Computed values

- CaMg3SiN4 in I41/a, Si on Mg's site, site 16f at 0.03 0.09 0.56, in the growth that favours it most: r²SCAN with HSE06 band edges (remark: further charges may be stable) defect formation energy at mid-gap 0.25 eV